Q: What does r²SCAN give for Al<sub>2</sub>CaHLaMgO<sub>13</sub>Si<sub>3</sub> [P2<sub>1</sub>/m]?
A: The density of states effective mass for electrons is 28 m_0, the effective conduction band density of states (300 K) is 3.8e+21 cm⁻³, the energy separation to the next conduction band is 0.00 eV, the hole eff. mass is 15 m_0, the m*<sub>DOS</sub>,h is 14 m_0 and the valence-band effective DOS at 300 K is 1.3e+21 cm⁻³.

Task: estimate the r²SCAN result for MoN<sub>3</sub>Sr [P1].
Answer: density of states effective mass for electrons 2.1 m_0, effective conduction band density of states (300 K) 7.7e+19 cm⁻³, energy separation to the next conduction band 1.15 eV, hole eff. mass 1.9 m_0, m*<sub>DOS</sub>,h 6.4 m_0 and valence-band effective DOS at 300 K 4.1e+20 cm⁻³

Task: estimate the r²SCAN+U result for CsI<sub>6</sub>U [R-3].
Answer: density of states effective mass for electrons 8.5 m_0, effective conduction band density of states (300 K) 6.2e+20 cm⁻³, ΔE to next CB (same spin) 0.00 eV, hole eff. mass 7.0 m_0, m*<sub>DOS</sub>,h 11 m_0 and valence-band effective DOS at 300 K 9.1e+20 cm⁻³

Q: What does r²SCAN give for CsO<sub>3</sub>V [Pbcm]?
A: The density of states effective mass for electrons is 9.3 m_0, the effective conduction band density of states (300 K) is 7.1e+20 cm⁻³, the energy separation to the next conduction band is 0.00 eV, the hole eff. mass is 8.7 m_0, the m*<sub>DOS</sub>,h is 15 m_0 and the valence-band effective DOS at 300 K is 1.5e+21 cm⁻³.

Q: What does r²SCAN+rVV10 give for Br<sub>2</sub>CuILi<sub>2</sub> [Cmc2<sub>1</sub>]?
A: The density of states effective mass for electrons is 0.33 m_0, the effective conduction band density of states (300 K) is 4.8e+18 cm⁻³, the energy separation to the next conduction band is 1.10 eV, the hole eff. mass is 7.5 m_0, the m*<sub>DOS</sub>,h is 13 m_0 and the valence-band effective DOS at 300 K is 1.2e+21 cm⁻³.

Task: estimate the r²SCAN result for Cl<sub>3</sub>NPr<sub>4</sub>S<sub>3</sub> [P6<sub>3</sub>mc].
Answer: density of states effective mass for electrons 7.0 m_0, effective conduction band density of states (300 K) 4.6e+20 cm⁻³, energy separation to the next conduction band 0.00 eV, hole eff. mass 1.7 m_0, m*<sub>DOS</sub>,h 4.8 m_0 and valence-band effective DOS at 300 K 2.6e+20 cm⁻³

Task: estimate the r²SCAN+rVV10 result for AcHAt2 [R3m].
Answer: density of states effective mass for electrons 0.91 m_0, effective conduction band density of states (300 K) 2.2e+19 cm⁻³, energy separation to the next conduction band 0.53 eV, hole eff. mass 1.6 m_0, m*<sub>DOS</sub>,h 3.8 m_0 and valence-band effective DOS at 300 K 1.9e+20 cm⁻³

Q: What does r²SCAN give for InO<sub>4</sub>V [C2/m]?
A: The density of states effective mass for electrons is 8.3 m_0, the effective conduction band density of states (300 K) is 6e+20 cm⁻³, the energy separation to the next conduction band is 0.08 eV, the hole eff. mass is 2.9 m_0, the m*<sub>DOS</sub>,h is 6.0 m_0 and the valence-band effective DOS at 300 K is 3.7e+20 cm⁻³.